Computed values

- Hg₂As₃Br in C2/c, #15, interstitial H: DD-RSH-CAM (remark: further charges may be stable) E(+/−) - E_VBM 1.38 eV, E_CBM - E(+/−) 0.08 eV
- TiPtGa(101̄0) in P6₃/mmc, #194, PtGa termination above 2 Ti: r2SCAN meta-GGA on-site magnetic moment μ of the outermost Ti atoms 0.45 μ_B
- La₃Os₂O₁₀(001) in C2/m, #12, Os termination above 2 O, O, O, 2 La, O, O, 2 O, Os and O: r2SCAN meta-GGA work function φ 6.2 eV
- cubic Sc₂O₃, substitutional B impurity at the O site: HSE06 hybrid DFT E(3+/2+) - E_VBM 3.90 eV, E_CBM - E(3+/2+) 1.81 eV, E(0/−) - E_VBM 4.28 eV, E_CBM - E(0/−) 1.44 eV, E(−/3−) - E_VBM 5.31 eV, E_CBM - E(−/3−) 0.41 eV
- PbSn₃Te₄ in Cmmm, #65, neutral missing Te atom, site 4i at 0 0.25 0, Te-rich: r2SCAN+rVV10 total magnetic moment change ΔM 0.0 μ_B
- Zr(HPO₃)₂ in P3̄m1, #164: r2SCAN+rVV10 exfoliation energy 17.4 meV/Å^2, exfoliation energy E_exf 41 meV atom⁻¹, ionisation energy of the monolayer 6.91 eV, single-layer electron affinity 1.94 eV, out-of-plane distance between a layer's outermost nuclei 6.06 Å
- WO₃(100) in Pbcm, #57, half a layer of O termination above W: r2SCAN meta-GGA outward shift δz of outer O atoms with respect to mid-slab 0.13 Å
- Tl₂PtI₄Br₂ in C2/m, #12: r2SCAN+rVV10 energy above hull (E_hull) 6 meV atom⁻¹, cohesion energy 2.71 eV atom⁻¹, theoretical density 6.95 g/cm³, spin-orbit-corrected formation energy per atom -0.479 eV atom⁻¹